Simulation summary

inward diffusion of S at the Ni/Si-terminated NiSi(111) surface, axes b < a < c, 1.3 S atoms/nm², from its most stable site on the surface to that up to 2.15 Å deep
functional: r2SCAN+rVV10 on rescaled rev-vdW-DF2 geometries
remark: not checked against measurements; the saddle leads to a state with a displaced host atom
overall barrier (without zero-point energy): 4.65 eV